DFT results

monoclinic Ga$_2$Ca$_5$N$_4$ [P2$_1$/c], Mg at the Ca position ($\mathrm{Mg_{Ca}}$) (site 3 of 3), on 1 of 20 sublattice sites by DFT-r2SCAN => ΔE$_{sub}$ 0.87 eV
monoclinic Ga$_6$PAs$_5$ [Pm], Sn at the Ga position ($\mathrm{Sn_{Ga}}$) (site 3 of 6), on 1 of 12 sublattice sites by DFT-r2SCAN (remark: doubtful) => ΔE$_{sub}$ 1.64 eV
HfTi2SiO8 [Cmm2], Fe substituting for Ti (site 2 of 2), 1 in 4 by SCAN+rVV10 (remark: doubtful: it includes the strain energy of another functional's geometry) => ΔE$_{sub}$ 6.61 eV
WTa$_4$Se$_{10}$, Nb at the Ta position ($\mathrm{Nb_{Ta}}$) (site 4 of 4) in a sheet, on 1 of 8 sublattice sites by DFT-HSE06 (remark: doubtful: it includes the strain energy of another functional's geometry) => ΔE$_{sub}$ -0.14 eV
SnGe11 [R3], P substituting for Ge (site 2 of 7), 1 in 44 by DFT (LDA) (remark: doubtful: it includes the strain energy of another functional's geometry) => ΔE$_{sub}$ 0.50 eV
rhombohedral Pd$_3$Se$_8$ [R-3], Cu at the Pd position ($\mathrm{Cu_{Pd}}$), on 1 of 9 sublattice sites by DFT-PBEsol => ΔE$_{sub}$ 0.71 eV
trigonal MoTaAs$_2$ [P-3m1], Ti at the Mo position ($\mathrm{Ti_{Mo}}$), on 1 of 9 sublattice sites by SCAN+rVV10 (remark: doubtful: it includes the strain energy of another functional's geometry) => ΔE$_{sub}$ -1.80 eV
gamma′-Co$_3$Ta, Sn at the Co position ($\mathrm{Sn_{Co}}$), on 1 of 24 sublattice sites by DFT-HSE06 (remark: doubtful: it includes the strain energy of another functional's geometry) => ΔE$_{sub}$ 0.66 eV
tetragonal In$_2$AgZr [P4/mmm], Hf at the Zr position ($\mathrm{Hf_{Zr}}$), on 1 of 8 sublattice sites by DFT-PBEsol (remark: doubtful) => ΔE$_{sub}$ 0.52 eV
CoAl6Si2 [P31m], Ge substituting for Si, 1 in 12 by BLYP (remark: doubtful: it includes the strain energy of another functional's geometry) => ΔE$_{sub}$ -0.01 eV
akimotoite (magnesium metasilicate), Ta at the Mg position ($\mathrm{Ta_{Mg}}$), on 1 of 8 sublattice sites by r²SCAN+rVV10 => ΔE$_{sub}$ 6.39 eV
trigonal ordered Ba$_{0.75}$Sr$_{0.25}$Mg$_2$ [P3m1], La at the Ba position ($\mathrm{La_{Ba}}$) (next to 3 Ba, 12 Mg and 1 Sr), on 1 of 9 sublattice sites by PET-MAD-S 1.6 (machine-learned potential) => ΔE$_{sub}$ 0.03 eV
orthorhombic Ni$_3$La$_4$Sb$_8$ [Fmm2], Ga at the Sb position ($\mathrm{Ga_{Sb}}$) (site 3 of 3), on 1 of 16 sublattice sites by optB88-vdW (remark: doubtful: it includes the strain energy of another functional's geometry) => ΔE$_{sub}$ 0.45 eV
hexagonal gallium(II) sulfide, Ge at the S position ($\mathrm{Ge_{S}}$), on 1 of 16 sublattice sites by PET-OMat-S+D3(BJ) (machine-learned potential) => ΔE$_{sub}$ 3.30 eV
monoclinic Pb$_2$AgClBr$_4$ [C2/m], Sn at the Pb position ($\mathrm{Sn_{Pb}}$), on 1 of 6 sublattice sites by DFT-r2SCAN => ΔE$_{sub}$ 0.78 eV
hexagonal Nb$_2$TaCN$_2$ [P-6m2], Zr at the Nb position ($\mathrm{Zr_{Nb}}$) (next to 3 C and 3 N), on 1 of 16 sublattice sites by DFT-HSE06 (remark: doubtful: it includes the strain energy of another functional's geometry) => ΔE$_{sub}$ -0.46 eV